MnGa2 intermetallic (P-1), gap: HSE06, wavelength: 365, period: 100, width: 30, height: 150 by r2SCAN+rVV10, with independent particles → n_film(365 nm) 2.98, thin-film extinction coefficient (k) at λ = 365 nm 3.44
KBaGa intermetallic (P-3m1), wavelength: 633, thickness: 10 by PBEsol, from the optical spectrum → ħω_p (Drude) 2.62 eV
AlCdSbTe (R3m) by MPB, on r2SCAN with the gap of HSE06 → minimum pitch between two waveguides at 1550 nm 1210 nm
delafossite ScCuO2 (R-3m) by an optimally tuned hybrid (PBE-based, with a spin-orbit correction) → calculated lowest direct band gap minus fundamental band gap from the optimally tuned hybrid 0.05 eV